| Formula | Space group | Theory | Result |
|---|---|---|---|
| LiCdP | R-3m | r²SCAN | average lattice thermal conductivity at 300 K 2.940 W m-1 K-1; lattice thermal conductivity perpendicular to the c axis at 300 K 3.348 W m-1 K-1; c-axis phonon thermal conductivity κph at T = 300 K 2.123 W m-1 K-1; mean phonon thermal conductivity κph at 300 K, excluding phonon-isotope scattering 2.987 W m-1 K-1 |
| Mo2SSe2Te | P3m1 | LDA | near-Fermi-level density of states (DOS, window half-width ≈ 0.2 eV) 0.404 states/eV per atom |